Simulation summary

crystal  system  theory  copper 2p3/2 electron binding energy below the Fermi level after calibration against a single experimental peak [eV]  Cu 2p3/2 core-level shift with respect to the substrate line [eV]
bare (100)-oriented copper surface  surface Cu atom (bonded to 8 Cu; level with the surface's top heavy atom; one of 16 alike)  PBEsol ΔSCF on r²SCAN+rVV10 geometries  932.42  -0.39